Compound; Symmetry; System; Theory; Result
titanium palladium phosphide (TiPd5P); P4/mmm; -; LDA (VWN); density of states within about 0.2 eV of the Fermi level 0.590 states/eV per atom
Hf2Nb2N3; Imm2; -; r²SCAN+SOC; density of states within about 0.2 eV of the Fermi level 0.386 states/eV per atom
RuAl4 intermetallic; P-6m2; -; WC; density of states within about 0.2 eV of the Fermi level 0.458 states/eV per atom
CoSn2; I4/mcm; +2.4% uniaxial strain along [100], other dimensions held; LDA+SOC; density of states within about 0.2 eV of the Fermi level 0.520 states/eV per atom
Ta2V2WMo intermetallic; P4mm; -; r2SCAN; density of states within about 0.2 eV of the Fermi level 1.048 states/eV per atom
CuGaSn intermetallic; F-43m; keeping the NiGaSn lattice; LDA; "density of states within about 0.2 eV of the Fermi level 0.306 states/eV per atom; mean Fermi velocity 11.49 10⁵ m/s"
ZrTi2Se6; P-3m1; -; r²SCAN+D3(BJ); density of states within about 0.2 eV of the Fermi level 0.151 states/eV per atom
Ag3TiAl4 intermetallic; P4/mmm; -; HSE06; density of states within about 0.2 eV of the Fermi level 0.293 states/eV per atom
cobalt magnesium carbide (Co3MgC); Pm-3m; keeping the Co3ZnC lattice; HSE06; "density of states within about 0.2 eV of the Fermi level 0.652 states/eV per atom; spin polarisation near the Fermi level -78.26 %; largest spin moment on one atom 1.801 μB"
ZrPdAuZn intermetallic; F-43m; -; HSE06; "density of states within about 0.2 eV of the Fermi level 0.513 states/eV per atom; mean Fermi velocity 6.013 10⁵ m/s"
TaAl; P213; -; r2SCAN; density of states within about 0.2 eV of the Fermi level 0.750 states/eV per atom
gold fluoride (AuF2); Cmce; -; r²SCAN+D4; density of states within about 0.2 eV of the Fermi level 0.455 states/eV per atom
Ta2AgPdAl2 intermetallic; C2/m; -; PBEsol; "density of states within about 0.2 eV of the Fermi level 0.663 states/eV per atom; shear modulus (Hill average) 95.25 GPa; Young's modulus (Hill average) 243.6 GPa; Poisson's ratio (Hill average) 0.279; longitudinal speed of sound in a polycrystal 5.275 km/s; transverse speed of sound in a polycrystal 2.922 km/s"
thallium gallium aluminum arsenide (Tl2Ga2AlAs5); R3m; keeping the Tl2Ga2AlSb5 lattice; r²SCAN+SOC; density of states within about 0.2 eV of the Fermi level 0.048 states/eV per atom
niobium oxide (NbO); Pm-3m; -; r2SCAN; density of states within about 0.2 eV of the Fermi level 0.333 states/eV per atom
Zr2TiRh intermetallic; P4/mmm; -; HSE06; "density of states within about 0.2 eV of the Fermi level 0.937 states/eV per atom; mean Fermi velocity 3.073 10⁵ m/s; shear modulus (Hill average) 51.20 GPa; Young's modulus (Hill average) 136.4 GPa; elastic constant C11 201.0 GPa; elastic constant C12 114.2 GPa"